Calculated properties

With r2SCAN meta-GGA, we obtain for the O atom (of those within 4 Å) whose 1s level changes most at an O vacancy holding one H (charge +1) in amorphous oxide with a metal composition of In:Ga:Zn = 1:1:4 (remark: such values missed their lab check; a learned potential made the glass; some sites include a lasting rearrangement of the glass) a mean magnitude of the ¹⁷O quadrupolar coupling constant C_Q over 12 sites of 2.92 MHz, a 12-site minimum of the magnitude of C_Q = eQV_zz/h for O-17 of 1.07 MHz, a 12-site maximum of the magnitude of C_Q = eQV_zz/h for O-17 of 5.55 MHz, a standard deviation (1σ) of the magnitude of the ¹⁷O quadrupolar coupling constant C_Q over 12 sites of 1.42 MHz, an average absolute ¹⁷O quadrupole coupling constant C_Q for the 3 sites where O is bonded to 1 Ga and 3 Zn of 3.05 MHz and an average absolute ¹⁷O quadrupole coupling constant C_Q for the 3 sites where O is bonded to 2 In and 2 Zn of 2.44 MHz. With HSE06-D3(BJ)//r2SCAN+rVV10, we obtain for the reaction C5H13O3Si* + H* → C5H14O3Si at a full inhibitor layer of trimethoxy(propyl)silane (bound by Si(nPr)(OMe)3 + H* → SiC5H13O2* + CH4O; 1.6 per nm²) on amorphous Ta2O5 surface with an OH density of 4.7 nm⁻² (1.27 nm² periodic slab model) (remark: r2SCAN+rVV10 missed its lab check on layers' densities and losses; a higher saddle may lie on the way; one patch of a glass that a learned potential made; other bonds change too; the slab has a lower form) an activation barrier of 1.58 eV. Calculations on erbium-doped HfO2 in the polar Pca2_1 phase, Er on 6.25% of cation sites with compensating V_O on 1.56% of O sites (stress-free, single Hf30Er2O63 special quasirandom structure, collective polarization reversal through the nonpolar tetragonal intermediate) with HSE06 on r2SCAN+rVV10 geometries (remark: not checked against measurements; the tetragonal structure is distorted) yield an activation barrier for ferroelectric switching of 61.3 meV per formula unit. With r2SCAN + T-matrix and Boltzmann transport, we obtain for Sr on C's site in C [Fd-3m] (charge -1, 1 unpaired electron, no free-carrier scattering) (remark: this method missed its lab check on dopants that give free carriers; leaves out scattering by the defect's spin or reorientation; its structure depends on the supercell's size) a n_defect for a 10% reduction in κ_L at 300 K of 1e+18 cm⁻³ and a n_defect for a 50% reduction in κ_L at 300 K of 1.3e+19 cm⁻³. With r2SCAN-D4//ωB97X-D3(BJ), we obtain for the gas-phase dissociative electron attachment e⁻ + InCl2(OtBu) → InCl(OtBu) + Cl⁻ (remark: not checked against measurements) a thermochemical threshold E_th(0 K) of 0.06 eV. With scalar-relativistic r2SCAN, we obtain for the Cl + Pb system (two neutral atoms in free space) (minimum-energy electronic state among those found) an energy of the highest occupied orbital at an internuclear distance of 0.3 Å of -2.78 eV, an energy of the highest occupied orbital at an internuclear distance of 0.35 Å of -2.74 eV, an energy of the highest occupied orbital at an internuclear distance of 0.4 Å of -3.32 eV, an energy of the highest occupied orbital at an internuclear distance of 0.45 Å of -2.40 eV, an energy of the highest occupied orbital at an internuclear distance of 0.5 Å of -2.25 eV and an energy of the highest occupied orbital at an internuclear distance of 0.6 Å of -3.51 eV. Calculations on the gas-phase dissociative electron attachment e⁻ + HfMe(NMe2)2 → HfMe(NMe2) + NMe2⁻ with PBE0-D3(BJ)//ωB97X-D3(BJ) (remark: not checked against measurements; the spin-orbit correction may lower a closed shell slightly too much) yield a thermochemical threshold E_th(0 K) of 3.51 eV. Calculations on the dissociation of adsorbed MoCl2 into adsorbed MoCl and Cl on Mo(110) with harmonic transition-state theory on RPBE//rev-vdW-DF2 yield a lg(k_fwd/s⁻¹) at 200 °C of 7.7, a lg(k_fwd/s⁻¹) at 300 °C of 8.6, a lg(k_fwd/s⁻¹) at 400 °C of 9.2 and a log₁₀(k_−1/s⁻¹), reverse step, per site with θ = 1 for each reacting adsorbate, T = 300 °C of 9.5. Calculations on C* on Ir(111) with 7.8 pre-adsorbed CH* per nm² (periodic surface cell of 1.03 square nanometres) with rev-vdW-DF2 yield a q_ads (Bader) of -0.46 e, a work function change upon adsorption, ΔΦ of 0.00 eV and a largest harmonic frequency of the adsorbed species of 622 1/cm. Calculations on scission of SiN(CH3)2* into N(CH3)2* and Si* on the (100) face of the δ phase of Ni2Si terminated by Ni (axes b < a < c) with harmonic transition-state theory on optB88-vdW//rev-vdW-DF2 (remark: the same calculation in rev-vdW-DF2 missed its lab check on barriers; the surface itself rearranges) yield a log₁₀(k_−1/s⁻¹), reverse step, per site with θ = 1 for each reacting adsorbate, T = 300 °C of 6.9. Calculations on monoclinic (P21/c) ZrO2 with Ga on 6.25% of the cation sites and F on 3.12% of the anion sites (stress-free, one quasi-random Zr30Ga2O62F2 cell) with HSE06 hybrid DFT (remark: not checked against measurements) yield a computed bandgap energy (counting any defect levels) of 5.34 eV. Calculations on a C substitutional on O in monoclinic hafnium(IV) oxide [P21/c, no. 14] (O site, CN = 3 (Hf), d_avg = 2.08 Å, M = 1 μB (q = +3), 0 μB (q = +2)) with r2SCAN meta-GGA (remark: it has rearranged away from the named sites; one charge is never the lowest (negative U); the spin is unsure) yield a mass-weighted structural difference ΔQ = (Σ m_i ΔR_i²)^½ between charge states +3 and +2 of 2.32 amu^½ Å and a max. atomic displacement, +3/+2 of 0.15 Å.